## Bi2SnZr6 (P-62m, hexagonal)
r2SCAN meta-GGA results
unscreened plasma energy of free electrons: 1.64 eV
lowest plasmon: 16.33 eV
plasmonic quality −ε1/ε2 at 633 nm: 0.48
sunlight absorbed by an opaque piece: 45 %
daylight through a 10 nm film: 37 %
width of hyperbolic range: 0.00 eV

## TiLi2Cs2Se4 (C222, orthorhombic)
r2SCAN+rVV10 results
theoretical least direct gap: 2.29 eV

## Rb2LaNpO6 (Fm-3m)
r2SCAN meta-GGA results
mean Bader charge (Rb): 0.85 e
mean Bader charge (La): 2.18 e
mean Bader charge (Np): 2.92 e
mean Bader charge (O): -1.13 e

## Au3AgLa3 (Imm2, orthorhombic)
r2SCAN meta-GGA results
states at the Fermi level: 0.70 per eV per atom

## Sn6V6Sc (P6/mmm, hexagonal)
r2SCAN meta-GGA results
resistivity times mean free path along worst axis: 45.8 ×10⁻¹⁶ Ω m²

## InMgKCl6 (P-31c, trigonal)
r2SCAN+rVV10 results
energy above hull: 0.0 meV/atom
cohesive energy: 3.40 eV/atom
density: 2.63 g/cm³

## Ta6Bi2O19 (P6_3/mcm, hexagonal)
r2SCAN meta-GGA results
mean Bader charge (Bi): 2.28 e
mean Bader charge (Ta): 3.08 e
mean Bader charge (O): -1.21 e

## Ti2PS2 (R-3m, rhombohedral)
r2SCAN+rVV10 results
energy of formation: -1.40 eV/atom

## MoCo3Ga2 (P4/mmm)
r2SCAN meta-GGA results
energy of formation: -0.10 eV/atom

## Mg2In3CrS8 (R-3m)
r2SCAN meta-GGA results
mean Bader basin volume (Mg): 6.7 Å³
mean Bader basin volume (In): 14.8 Å³
mean Bader basin volume (Cr): 10.2 Å³
mean Bader basin volume (S): 29.3 Å³

## ordered ScSe0.5S0.5 (R-3m, rhombohedral)
r2SCAN meta-GGA results
shear modulus: 51.3 GPa
Young's modulus: 131 GPa
Poisson ratio: 0.27
density: 4.39 g/cm³
hydrostatic bulk modulus: 95.7 GPa
universal anisotropy index: 1.4

## ordered ScSb0.75As0.25 (Cmmm, orthorhombic)
r2SCAN meta-GGA results
mean interband ε2 from 800 to 2500 nm: 12